First-principles data

Crystal & Space group & Theory & Remark & Magnetic moment [μB/atom] & experimental value \\
\hline
AgCuPtS2 & I4/mmm & r2SCAN+rVV10 & - & 0.00 & - \\
Sr3Ni8B8 & C2/m & DFT (r2SCAN) & - & 0.00 & - \\
FeF3 & I41/amd & r2SCAN+U & - & 0.00 & - \\
B20 FeGe & - & DFT (PBEsol) & - & 0.51 & saturation moment per atom = 0.5 μB (B20, bulk, field-saturated helimagnet) \\
Rb$_{7}$Mn$_{2}$I$_{11}$ (rubidium manganese iodide) & Pc & r2SCAN+U+rVV10 & the magnetic order is undecided & 0.00 & - \\
intermetallic CaFeIn & Pnma & DFT (r2SCAN) & - & 0.00 & - \\
intermetallic NbVCr$_{2}$Al$_{2}$ & P$\bar{3}$m1 & DFT (r2SCAN) & the magnetic order is undecided & 0.16 & - \\
intermetallic ScCo$_{6}$Ga$_{6}$ & Immm & DFT (PBEsol) & the magnetic order is undecided & 0.21 & - \\